Simulation summary

Compound & System & Functional & Remark & Isotropic hyperfine constant a(²⁵Mg) [MHz] & Axial component b of the ²⁵Mg hyperfine tensor (A∥ = A_iso + 2b) [MHz] \\
\hline
4H-silicon carbide & Mg_{Si}–C_{i} pair, 4H polytype, charge +1, spin 1/2, on the quasi-cubic site of Si, about Cs symmetry, nucleus: Mg with 5 C at 1.89 to 2.11 Å and 3 Si at 2.32 to 2.55 Å, part of the defect, 1.91 Å from the atom with the most spin & r²SCAN on HSE06 geometries & the isotropic part lacks core polarization & -2.48 & -1.67 \\
periclase (magnesia) & N_{O}–Vac_{Mg} pair, charge -1, spin 1, about C2v symmetry, nucleus: Mg with 5 O at 2.01 to 2.09 Å and 1 N at 2.24 Å, 2.24 Å from the atom with the most spin & r²SCAN on HSE06 geometries & the isotropic part lacks core polarization & -0.46 & -0.91 \\
beta-gallia & Mg_{Ga}–Mg_{Ga} pair, charge +1, spin 3/2, on the Ga site with 6 O at a mean 2.00 Å and the Ga site with 6 O at a mean 2.00 Å, about C1 symmetry, nucleus: Mg with 6 O at 1.97 to 2.15 Å, part of the defect, 2.15 Å from the atom with the most spin & PBEsol on HSE06 geometries & the isotropic part lacks core polarization & 1.12 & 0.02 \\
zinc-blende gallium(III) phosphide & Mg_{Ga}–Zn_{Ga} pair, charge -1, spin 1/2, about Cs symmetry, nucleus: Mg with 4 P at 2.45 to 2.52 Å, part of the defect, 2.52 Å from the atom with the most spin & PBEsol on HSE06 geometries & probably depends on the cell's size; the isotropic part lacks core polarization & 0.14 & -0.83 \\
θ-aluminium oxide & Mg_{Al}–Mg_{Al} pair, charge +1, spin 3/2, on the Al site with 4 O at a mean 1.77 Å and the Al site with 6 O at a mean 1.93 Å, about C1 symmetry, nucleus: Mg with 6 O at 1.96 to 2.12 Å, part of the defect, 2.06 Å from the atom with the most spin & r²SCAN on HSE06 geometries & the isotropic part lacks core polarization & 0.73 & -0.08 \\